Calculated properties

compound, symmetry, case, theory, result
Ca5Tm10H4O10F16, P-3m1, -, r2SCAN, density 6.92 g/cm³; energy above competing phases 38 meV/atom
BaVO3, C2221, -, r2SCAN+U, largest atomic moment 0.81 μB; magnetisation 0.18 T; lead of parallel spins over the best other order 7 meV per magnetic atom
LiGeN, R3m, -, HSE06+D3, energy of formation -0.39 eV/atom
Au2S, Pn-3m, (100) surface, r2SCAN, surface energy 0.60 J/m2